First-principles data

* α-cristobalite SiO2(101) with 4.9 single silanols per nm², band of the O-H stretch of OH bonded to Al (2 modes per cell) at the reacting site before the step Al-O-H* + HfCl4 → Al-O-HfCl3* + HCl (earlier: AlMe3 monomer binds at O-H and loses Me as CH4, then H2O replaces the grafted group's Me with OH, releasing CH4 (twice)), 1.6 nm² cell: rev-vdW-DF2 (remark: not checked against measurements) per-cell infrared absorption intensity for light polarized normal to the surface 52 km/mol